Relaxed structures from a DFT study of the step Mg-O-H* + Hf(NMe2)4 → Mg-O-Hf(NMe2)3* + HNMe2 (earlier: MgCp2 binds at O-H and loses Cp as CpH, then H2O replaces the grafted group's Cp with OH, releasing CpH) on α-cristobalite SiO2(101) with 4.9 single silanols per nm²

They can include metastable forms, forms that only their symmetry keeps from distorting, and reference structures, such as a clean host or a free molecule. Many lattices were held, and may come from another functional. Learned potentials proposed many of the starting structures, and made any amorphous part.

A slab (6 C, 33 H, 1 Hf, 1 Mg, 3 N, 65 O and 32 Si atoms), relaxed in r2SCAN+rVV10 with the first 40 atoms held:
141
Lattice="12.8567 0 0 -2.0524 12.6918 0 0 0 25" pbc="T T F"
H 7.08 2.814 4.75
H 3.353 5.987 4.75
H -0.375 9.16 4.75
H 8.755 12.333 4.75
H 1.73 0.184 5.224
H 10.859 3.357 5.224
H 7.132 6.53 5.224
H 3.405 9.703 5.224
O 5.86 1.102 6.082
Si 6.589 2.542 6.105
O 2.133 4.275 6.082
Si 2.862 5.715 6.105
O 11.262 7.448 6.082
Si -0.866 8.888 6.105
O 7.535 10.621 6.082
Si 8.264 12.061 6.105
O 9.266 0.518 6.524
O 5.539 3.691 6.524
O 1.812 6.864 6.524
O 10.942 10.037 6.524
Si 2.254 0.294 6.593
O 0 2.816 6.648
Si 11.383 3.467 6.593
O 9.129 5.989 6.648
Si 7.656 6.64 6.593
O 5.402 9.162 6.648
Si 3.929 9.813 6.593
O 1.675 12.335 6.648
O 2.383 1.84 7.04
O 11.512 5.013 7.04
O 7.785 8.186 7.04
O 4.058 11.358 7.04
Si 5.232 0.017 7.095
Si 1.505 3.19 7.095
Si 10.634 6.363 7.095
Si 6.907 9.536 7.095
O 7.806 2.577 7.164
O 4.078 5.75 7.164
O 0.351 8.923 7.164
O 9.48 12.096 7.164
Si 9.11 1.722 7.6
O 10.408 2.68 7.617
Si 5.379 4.895 7.606
O 6.681 5.85 7.615
Si 1.65 8.063 7.604
O 2.954 9.019 7.614
Si 10.778 11.236 7.606
O -0.777 12.194 7.615
O 5.217 0.64 8.594
O 1.515 3.843 8.565
O 10.65 7.011 8.572
O 6.954 10.182 8.57
O 8.945 1.149 9.106
O 5.204 4.34 9.114
O 1.462 7.453 9.087
O 10.557 10.654 9.095
Si 4.506 0.437 10.036
O 0.056 2.192 10
Si 0.837 3.615 10.006
O 9.167 5.376 9.992
Si 9.967 6.786 10.009
O 5.428 8.549 9.957
Si 6.25 9.941 9.989
O 1.641 11.74 10.04
O -0.194 4.824 10.317
O 8.949 8 10.332
O 5.243 11.173 10.285
O 3.577 1.703 10.398
Si 9.412 1.392 10.639
Si 1.911 7.723 10.622
Si 11.052 10.863 10.628
Si 5.651 4.581 10.655
O 7.117 3.966 10.942
O 3.384 7.114 10.91
O 2.031 9.29 10.929
O -0.36 10.209 10.858
O 10.869 0.79 10.958
O 9.492 2.957 11.01
O 5.783 6.156 11.01
O -1.679 12.436 10.976
Si 12.438 1.136 11.145
O 1.989 3.669 11.129
Si 8.669 4.34 11.142
O 11.116 6.801 11.148
Si 4.924 7.518 11.113
O 5.698 0.411 11.168
O 7.374 9.962 11.152
Si 1.173 10.655 11.193
Si 5.021 12.301 11.405
Si -0.409 5.938 11.477
Si 8.715 9.11 11.49
O 8.323 0.605 11.562
Si 3.313 2.83 11.552
O 4.586 3.836 11.607
O 0.858 6.936 11.576
O 9.967 10.121 11.588
O -0.131 1.792 12.609
O 8.938 5.015 12.605
O 5.176 8.253 12.56
O 1.433 11.215 12.637
O 4.711 11.528 12.85
H 0.799 1.784 12.896
H 9.863 4.998 12.893
O -0.759 5.199 12.891
H 6.088 8.184 12.883
O 8.36 8.369 12.902
H 5.02 10.61 12.92
O 2.947 2.197 12.981
H 8.732 7.49 13.041
H -0.333 4.35 13.059
H 3.687 1.794 13.544
Mg 2.825 11.968 13.605
H 7.852 2.017 14.047
O 4.832 1.091 14.308
H 9.221 1 14.536
C 8.468 1.717 14.898
H 9.006 2.608 15.256
H 4.255 9.467 15.255
H 5.368 10.838 15.463
H 1.814 9.844 15.641
N 3.328 11.345 15.638
C 4.43 10.399 15.814
N 7.642 1.141 15.942
Hf 5.656 0.763 15.981
H 1.248 11.471 16.034
C 2.082 10.772 16.166
H 2.803 1.317 16.494
H 9.191 0.006 16.838
H 4.564 10.117 16.87
C 8.411 0.737 17.102
H 2.157 10.542 17.239
C 3.153 1.56 17.503
N 4.592 1.387 17.608
H 8.904 1.588 17.595
H 2.854 2.598 17.711
H 7.765 0.255 17.853
H 2.614 0.912 18.212
C 5.079 1.775 18.915
H 6.167 1.672 18.974
H 4.834 2.824 19.143
H 4.638 1.158 19.713

A slab (6 C, 33 H, 1 Hf, 1 Mg, 3 N, 65 O and 32 Si atoms), relaxed in rev-vdW-DF2 with the first 40 atoms held:
141
Lattice="12.8567 0 0 -2.0524 12.6918 0 0 0 25" pbc="T T F"
H 7.08 2.814 4.75
H 3.353 5.987 4.75
H -0.375 9.16 4.75
H 8.755 12.333 4.75
H 1.73 0.184 5.224
H 10.859 3.357 5.224
H 7.132 6.53 5.224
H 3.405 9.703 5.224
O 5.86 1.102 6.082
Si 6.589 2.542 6.105
O 2.133 4.275 6.082
Si 2.862 5.715 6.105
O 11.262 7.448 6.082
Si -0.866 8.888 6.105
O 7.535 10.621 6.082
Si 8.264 12.061 6.105
O 9.266 0.518 6.524
O 5.539 3.691 6.524
O 1.812 6.864 6.524
O 10.942 10.037 6.524
Si 2.254 0.294 6.593
O 0 2.816 6.648
Si 11.383 3.467 6.593
O 9.129 5.989 6.648
Si 7.656 6.64 6.593
O 5.402 9.162 6.648
Si 3.929 9.813 6.593
O 1.675 12.335 6.648
O 2.383 1.84 7.04
O 11.512 5.013 7.04
O 7.785 8.186 7.04
O 4.058 11.358 7.04
Si 5.232 0.017 7.095
Si 1.505 3.19 7.095
Si 10.634 6.363 7.095
Si 6.907 9.536 7.095
O 7.806 2.577 7.164
O 4.078 5.75 7.164
O 0.351 8.923 7.164
O 9.48 12.096 7.164
Si 9.111 1.717 7.623
O 10.418 2.68 7.649
Si 5.38 4.89 7.629
O 6.692 5.85 7.646
Si 1.651 8.058 7.626
O 2.963 9.02 7.646
Si 10.779 11.231 7.628
O -0.767 12.193 7.647
O 5.217 0.647 8.607
O 1.52 3.851 8.578
O 10.654 7.021 8.584
O 6.965 10.194 8.579
O 8.931 1.137 9.14
O 5.191 4.333 9.149
O 1.448 7.437 9.117
O 10.537 10.64 9.125
O 0.073 2.161 10.019
Si 0.835 3.608 10.026
O 9.183 5.342 10.007
Si 9.964 6.778 10.027
O 5.442 8.521 9.962
Si 6.248 9.936 10.001
Si 4.504 0.434 10.061
O 1.65 11.716 10.069
O -0.227 4.808 10.335
O 8.914 7.983 10.348
O 5.208 11.161 10.286
O 3.55 1.698 10.422
Si 9.424 1.358 10.683
Si 5.665 4.56 10.699
Si 1.923 7.693 10.661
Si 11.063 10.827 10.665
O 3.403 7.055 10.93
O -0.346 10.139 10.864
O 10.888 0.729 10.982
O 7.133 3.911 10.968
O 2.08 9.266 10.987
O -1.631 12.404 11.035
O 9.535 2.928 11.081
O 5.832 6.141 11.078
Si 4.942 7.501 11.147
O 5.699 0.431 11.208
Si 12.461 1.107 11.187
O 1.985 3.694 11.168
Si 8.688 4.315 11.184
O 11.112 6.821 11.185
O 7.368 9.984 11.184
Si 1.181 10.626 11.235
Si 5.009 12.275 11.442
Si -0.423 5.922 11.516
Si 8.697 9.092 11.529
O 8.337 0.564 11.624
Si 3.302 2.824 11.599
O 0.869 6.906 11.634
O 9.977 10.086 11.647
O 4.598 3.82 11.672
O 5.177 8.28 12.593
O -0.122 1.786 12.658
O 8.941 5.022 12.651
O 1.401 11.192 12.697
H 9.878 5.001 12.947
O -0.802 5.17 12.933
H 6.099 8.208 12.926
O 8.303 8.335 12.939
H 4.947 10.511 12.891
O 4.681 11.459 12.877
H 0.819 1.776 12.954
O 2.914 2.182 13.034
H -0.395 4.296 13.087
H 8.649 7.429 13.059
H 3.66 1.769 13.605
Mg 2.805 11.918 13.692
H 7.797 1.984 14.112
O 4.804 1.068 14.379
H 9.191 0.975 14.6
C 8.432 1.698 14.965
H 8.973 2.605 15.303
H 4.258 9.432 15.422
H 5.363 10.838 15.538
N 3.308 11.321 15.743
H 1.824 9.779 15.813
C 4.435 10.399 15.937
N 7.625 1.131 16.036
Hf 5.626 0.759 16.067
H 1.218 11.418 16.161
C 2.076 10.739 16.307
H 2.75 1.365 16.564
H 9.203 0.014 16.926
H 4.599 10.166 17.01
C 8.419 0.754 17.193
H 2.17 10.544 17.394
C 3.106 1.592 17.584
N 4.544 1.382 17.694
H 8.928 1.626 17.656
H 2.828 2.644 17.804
H 7.789 0.287 17.975
H 2.544 0.947 18.291
C 5.034 1.732 19.015
H 6.125 1.588 19.085
H 4.823 2.793 19.264
H 4.561 1.111 19.806

A slab (6 C, 33 H, 1 Hf, 1 Mg, 3 N, 65 O and 32 Si atoms), relaxed in PBEsol with the first 40 atoms held:
141
Lattice="12.8567 0 0 -2.0524 12.6918 0 0 0 25" pbc="T T F"
H 7.08 2.814 4.75
H 3.353 5.987 4.75
H -0.375 9.16 4.75
H 8.755 12.333 4.75
H 1.73 0.184 5.224
H 10.859 3.357 5.224
H 7.132 6.53 5.224
H 3.405 9.703 5.224
O 5.86 1.102 6.082
Si 6.589 2.542 6.105
O 2.133 4.275 6.082
Si 2.862 5.715 6.105
O 11.262 7.448 6.082
Si -0.866 8.888 6.105
O 7.535 10.621 6.082
Si 8.264 12.061 6.105
O 9.266 0.518 6.524
O 5.539 3.691 6.524
O 1.812 6.864 6.524
O 10.942 10.037 6.524
Si 2.254 0.294 6.593
O 0 2.816 6.648
Si 11.383 3.467 6.593
O 9.129 5.989 6.648
Si 7.656 6.64 6.593
O 5.402 9.162 6.648
Si 3.929 9.813 6.593
O 1.675 12.335 6.648
O 2.383 1.84 7.04
O 11.512 5.013 7.04
O 7.785 8.186 7.04
O 4.058 11.358 7.04
Si 5.232 0.017 7.095
Si 1.505 3.19 7.095
Si 10.634 6.363 7.095
Si 6.907 9.536 7.095
O 7.806 2.577 7.164
O 4.078 5.75 7.164
O 0.351 8.923 7.164
O 9.48 12.096 7.164
Si 9.113 1.719 7.62
O 10.416 2.681 7.638
Si 5.381 4.894 7.623
O 6.69 5.851 7.634
Si 1.652 8.06 7.62
O 2.96 9.021 7.635
Si 10.78 11.234 7.623
O -0.769 12.193 7.635
O 5.215 0.626 8.612
O 1.519 3.844 8.574
O 10.659 7.015 8.579
O 6.952 10.185 8.579
O 8.952 1.163 9.146
O 1.465 7.449 9.114
O 10.547 10.666 9.127
O 5.205 4.358 9.15
O 0.068 2.167 10.015
Si 0.835 3.606 10.019
O 9.163 5.36 9.992
Si 9.962 6.779 10.016
O 5.405 8.544 9.964
Si 6.239 9.938 10.002
Si 4.503 0.435 10.066
O 1.623 11.738 10.088
O -0.221 4.809 10.318
O 8.926 7.993 10.323
O 5.225 11.175 10.298
O 3.576 1.716 10.417
Si 9.407 1.401 10.696
Si 5.641 4.6 10.706
Si 1.897 7.717 10.666
Si 11.033 10.856 10.677
O -0.377 10.191 10.911
O 10.871 0.81 11.043
O 7.111 3.983 11.015
O 3.375 7.112 10.987
O 2.021 9.287 10.985
O 9.483 2.968 11.093
O 5.784 6.176 11.086
O -1.69 12.426 11.064
O 5.692 0.421 11.215
Si 12.452 1.152 11.21
O 1.986 3.696 11.152
Si 8.67 4.367 11.193
O 11.106 6.812 11.171
Si 4.918 7.545 11.167
O 7.361 9.967 11.177
Si 1.157 10.656 11.255
Si 5.012 12.286 11.449
Si -0.431 5.914 11.497
Si 8.691 9.081 11.512
O 8.322 0.594 11.623
Si 3.3 2.832 11.59
O 0.845 6.911 11.62
O 9.95 10.093 11.639
O 4.579 3.844 11.666
O 8.972 5.098 12.635
O 5.202 8.329 12.596
O -0.071 1.854 12.654
O 1.412 11.207 12.712
H 0.889 1.862 12.9
H 9.926 5.083 12.887
O -0.821 5.15 12.902
H 6.145 8.265 12.877
O 8.297 8.299 12.904
H 4.942 10.529 12.895
O 4.691 11.484 12.89
O 2.896 2.188 13.013
H -0.448 4.252 13.016
H 8.607 7.372 12.975
H 3.636 1.755 13.613
Mg 2.81 11.962 13.681
O 4.69 1.087 14.403
H 7.724 2.086 14.552
H 9.063 1.16 15.295
H 4.218 9.511 15.441
C 8.207 1.834 15.51
H 1.742 9.74 15.575
H 5.238 10.955 15.744
N 3.155 11.333 15.759
H 8.628 2.771 15.933
C 4.293 10.457 16.02
H 1.035 11.325 15.97
Hf 5.31 0.75 16.167
C 1.908 10.671 16.155
H 2.394 1.166 16.304
N 7.261 1.221 16.415
H 4.358 10.168 17.091
H 1.906 10.402 17.232
C 2.605 1.402 17.364
H 2.235 2.434 17.549
H 8.705 0.174 17.571
C 7.852 0.878 17.689
N 4.02 1.28 17.657
H 1.994 0.716 17.99
H 8.231 1.77 18.234
H 7.116 0.378 18.353
C 4.308 1.648 19.023
H 5.39 1.581 19.238
H 3.991 2.691 19.243
H 3.78 0.991 19.749
